Calculated properties

Ti/TiSi(210) (atomic adlayer, Si-terminated substrate, b < c < a), supercell area of 0.97 nm²
functional: RPBE//rev-vdW-DF2
remark: not checked against measurements; lies above a mixture of thinner and denser layers in rev-vdW-DF2
mean formation energy per adsorbate at 4.1 per nm², against Ti(s): 0.68 eV

RhAl(110) with a mixed Al/Rh surface termination, covered by an acac adlayer, 1.77 nm² cell, acac: acetylacetonate
functional: RPBE//rev-vdW-DF2
remark: not checked against measurements
adsorbate formation energy, averaged over all adsorbates at 0.6/nm², with respect to CH4(g), H2O(g) and H2(g): 6.42 eV
adsorbate formation energy, averaged over all adsorbates at 1.1/nm², with respect to CH4(g), H2O(g) and H2(g): 6.28 eV
adsorbate formation energy, averaged over all adsorbates at 1.7/nm², with respect to CH4(g), H2O(g) and H2(g): 6.16 eV
adsorbate formation energy, averaged over all adsorbates at 2.3/nm², with respect to CH4(g), H2O(g) and H2(g): 6.35 eV
adsorbate formation energy, averaged over all adsorbates at 2.8/nm², with respect to CH4(g), H2O(g) and H2(g): 6.44 eV
adsorbate formation energy, averaged over all adsorbates at 3.4/nm², with respect to CH4(g), H2O(g) and H2(g): 6.70 eV

atomic iodine adsorbed as a layer on Al-terminated Al3Ti(110), supercell area of 1.4 nm²
functional: RPBE//rev-vdW-DF2
remark: not checked against measurements
ΔE_f per adsorbate at 0.7 nm^-2 vs. I2(g), mean: -1.31 eV
ΔE_f per adsorbate at 2.1 nm^-2 vs. I2(g), mean: -1.28 eV
ΔE_f per adsorbate at 2.9 nm^-2 vs. I2(g), mean: -1.29 eV
ΔE_f per adsorbate at 3.6 nm^-2 vs. I2(g), mean: -1.28 eV
ΔE_f per adsorbate at 4.3 nm^-2 vs. I2(g), mean: -1.28 eV
ΔE_f per adsorbate at 5.0 nm^-2 vs. I2(g), mean: -1.16 eV

adlayer of atomic P on Ru/Si-terminated CsCl-type RuSi(110), supercell area of 0.97 nm²
functional: RPBE//rev-vdW-DF2
remark: not checked against measurements; lies above a mixture of thinner and denser layers in rev-vdW-DF2
E_f per adsorbate at 12.3 nm⁻² (average, referenced to PH3(g) and H2(g)): -0.14 eV

atomic phosphorus adsorbed as a layer on Si-terminated Mo5Si3(110), supercell area of 1.01 nm²
functional: RPBE//rev-vdW-DF2
remark: not checked against measurements; lies above a mixture of thinner and denser layers in rev-vdW-DF2
E_f per adsorbate at 9.9 nm⁻² (average, referenced to PH3(g) and H2(g)): -0.30 eV

O adatom overlayer on Ru(10-11), supercell area of 0.93 nm²
functional: optB88-vdW//rev-vdW-DF2
remark: the surface itself rearranges; a forced packing, past saturation
ΔE_f per adsorbate at 16.2 nm^-2 vs. O2(g), mean: -2.01 eV

an adlayer of atomic N on N-terminated ε-TaN(10-11), 1.12 nm² cell
functional: r²SCAN+rVV10//rev-vdW-DF2
remark: not checked against measurements; the surface itself rearranges; a forced packing, past saturation
ΔE_f per adsorbate at 11.6 nm^-2 vs. N2(g), mean: 0.40 eV

CH3C* on Co/Si-terminated CoSi2(110), supercell area of 1.21 nm²
functional: RPBE//rev-vdW-DF2
remark: not checked against measurements
E_f per adsorbate at 0.8 nm⁻² (average, referenced to CH4(g) and H2(g)): 2.20 eV
E_f per adsorbate at 3.3 nm⁻² (average, referenced to CH4(g) and H2(g)): 2.44 eV
E_f per adsorbate at 4.9 nm⁻² (average, referenced to CH4(g) and H2(g)): 2.52 eV
E_f per adsorbate at 6.6 nm⁻² (average, referenced to CH4(g) and H2(g)): 2.60 eV

Al adatom overlayer on Ir(211), supercell area of 1.09 nm²
functional: optB88-vdW//rev-vdW-DF2
remark: not checked against measurements
mean formation energy per adsorbate at 0.9 per nm², against Al(s): -2.31 eV
mean formation energy per adsorbate at 3.7 per nm², against Al(s): -2.22 eV
mean formation energy per adsorbate at 5.5 per nm², against Al(s): -2.06 eV
mean formation energy per adsorbate at 7.3 per nm², against Al(s): -1.90 eV
mean formation energy per adsorbate at 11.0 per nm², against Al(s): -1.72 eV
mean formation energy per adsorbate at 14.6 per nm², against Al(s): -1.26 eV

N adatom overlayer on Mo(111), supercell area of 1.2 nm²
functional: optB88-vdW//rev-vdW-DF2
remark: the surface itself rearranges
ΔE_f per adsorbate at 20.8 nm^-2 vs. N2(g), mean: -0.73 eV

CHC/Rh(211), supercell area of 1.07 nm²
functional: optB88-vdW//rev-vdW-DF2
remark: the surface itself rearranges
E_f per adsorbate at 8.4 nm⁻² (average, referenced to CH4(g) and H2(g)): 2.55 eV
E_f per adsorbate at 9.4 nm⁻² (average, referenced to CH4(g) and H2(g)): 2.67 eV
E_f per adsorbate at 11.2 nm⁻² (average, referenced to CH4(g) and H2(g)): 3.03 eV

layer of adsorbed SiH3 on Si-terminated ZrSi2(021) (lattice parameters c < a < b), supercell area of 0.92 nm²
functional: rev-vdW-DF2
remark: not checked against measurements; at best metastable in rev-vdW-DF2
E_f per adsorbate at 8.7 nm⁻² (average, referenced to SiH4(g) and H2(g)): -0.29 eV
E_f per adsorbate at 9.8 nm⁻² (average, referenced to SiH4(g) and H2(g)): -0.09 eV

an adlayer of atomic F on Si-terminated C54-TiSi2(111), 1.36 nm² cell
functional: rev-vdW-DF2
remark: not checked against measurements; the surface itself rearranges; may be far too high, as forms that rebuild the surface were set aside
ΔE_f per adsorbate at 15.4 nm^-2 vs. F2(g), mean: -3.93 eV
ΔE_f per adsorbate at 17.6 nm^-2 vs. F2(g), mean: -3.89 eV

adlayer of phosphorus atoms on the Ni/Si-terminated NiSi(010) slab (bulk lattice parameters b < a < c), supercell area of 1.16 nm²
functional: rev-vdW-DF2
remark: not checked against measurements; at best metastable in rev-vdW-DF2
E_f per adsorbate at 15.6 nm⁻² (average, referenced to PH3(g) and H2(g)): -0.56 eV

an adlayer of CH3O on Al/Co-terminated CoAl(110), 0.91 nm² cell
functional: r²SCAN+rVV10//rev-vdW-DF2
remark: not checked against measurements; the surface itself rearranges; the energy of spin polarization is rev-vdW-DF2's; the slab's lower magnetic state isn't used
adsorbate formation energy, averaged over all adsorbates at 9.9/nm², with respect to CH4(g), H2O(g) and H2(g): 0.37 eV
adsorbate formation energy, averaged over all adsorbates at 11.0/nm², with respect to CH4(g), H2O(g) and H2(g): 0.53 eV

adlayer of Cp on Si-terminated tetragonal MoSi2(112), supercell area of 1.65 nm²
functional: RPBE//rev-vdW-DF2
remark: not checked against measurements
E_f per adsorbate at 0.6 nm⁻² (average, referenced to CH4(g) and H2(g)): 6.48 eV
E_f per adsorbate at 1.2 nm⁻² (average, referenced to CH4(g) and H2(g)): 6.51 eV
E_f per adsorbate at 1.8 nm⁻² (average, referenced to CH4(g) and H2(g)): 6.57 eV
E_f per adsorbate at 2.4 nm⁻² (average, referenced to CH4(g) and H2(g)): 6.58 eV
E_f per adsorbate at 3.0 nm⁻² (average, referenced to CH4(g) and H2(g)): 6.51 eV
E_f per adsorbate at 3.6 nm⁻² (average, referenced to CH4(g) and H2(g)): 6.62 eV